With PBE0-D3(BJ)/SMD//B3LYP-D4 with no outer waters, we obtain for the aqueous conversion of [Co(C3H2O4)2(H2O)2]⁻ (octahedral, singlet, ligand bound by 4 carboxyl O) to [Co(C3H2O4)2(H2O)2]⁻ (octahedral, quintet, ligand bound by 4 carboxyl O) (ligand, in any protonation state: malonate) (remark: not checked against measurements) a standard Gibbs free energy change at 25 °C of 13.5 kJ mol⁻¹.
With PBE0-D3(BJ)//ωB97X-D3(BJ), we obtain for the gas-phase dissociative ionization e⁻ + TeCl(NEt2) → TeCl + NEt2⁺ (rearranged) + 2 e⁻ (remark: not checked against measurements) a thermochemical onset at 0 K of 7.07 eV.
Calculations on Ga on Al's site next to Si on Al's site in alpha-Al2O3 (R-3c) (charge 0, spin 1/2, about C3 symmetry, nucleus: O with 3 Al at 1.81 to 1.91 Å and 1 Ga at 1.96 Å, 1.96 Å from the atom with the most spin, mean of 3 alike) with DD-PBE0 on HSE06 geometries (remark: this charge is never the stable one) yield an isotropic hyperfine interaction with the oxygen-17 nucleus of -173 MHz, a ¹⁷O anisotropic HFCC A_aniso (A∥ = A_iso + 2A_aniso) of -17.8 MHz, a ¹⁷O quadrupole coupling constant of 1.78 MHz and a net unpaired spin inside the atomic Voronoi polyhedron of 0.113 electrons.
Calculations on C_i in cubic ordered Ga0.25Al0.75P (P-43m) (ordered phase of the alloy) with DD-RSH-CAM (remark: a lower state may be missing; this method missed its lab check) yield a (2+/+) thermodynamic transition level above the valence band edge of 0.30 eV, a (2+/+) thermodynamic transition level below the conduction band edge of 2.16 eV, a (+/0) thermodynamic transition level above the valence band edge of 0.90 eV, a (+/0) thermodynamic transition level below the conduction band edge of 1.56 eV, a (0/-) thermodynamic transition level above the valence band edge of 1.87 eV and a (0/-) thermodynamic transition level below the conduction band edge of 0.59 eV.